DFT-HSE06 predicts that an interstitial cobalt atom in HfSiO4 [I4_1/amd, No. 141] has a nearest-neighbour Co–O distance, charge state -3 of 1.91 angstrom.